First-principles data

Task: estimate the TASK on r2SCAN+rVV10 geometries result for the short-circuited Pt/KNbO3/Pt heterostructure (tetragonal P4mm film, all layers (001)-oriented) (17 cation planes thick, ending in KO, fcc Pt strained to fit the film, abrupt single-domain model) (remark: the same calculation in HSE06 missed its lab check).
Answer: n-type Schottky barrier with polarisation pointing away from the interface 1.57 eV, electron barrier height for polarization directed toward the interface 0.63 eV, hole injection barrier at the electrode from which the polarization points away 0.87 eV and Φ_p (P pointing toward the interface) 1.81 eV